Simulation summary

- α-cristobalite SiO2(101) surface with a single-silanol density of 4.9 nm⁻², reaction O-Si(OEt)3* + H2O + H2O → O-Si(OH)(OEt)2* + EtOH + H2O (co-reactant's ligand exchange; following O-H* + Si(OEt)4 → O-Si(OEt)3* + EtOH; the grafted Si is bonded to one O of the surface), 1.63 nm² surface cell: ωB97M-V//r2SCAN+rVV10 with a CCSD(T) cluster correction (remark: r2SCAN+rVV10 missed its lab check on barriers; a lower path may exist) activation barrier (from the adsorbed state) 1.68 eV, transition-state energy (relative to the separated reactants) 0.56 eV, reverse barrier (from the adsorbed products) 0.93 eV, overall barrier (largest rise from any state to a later one, desorption included) 1.68 eV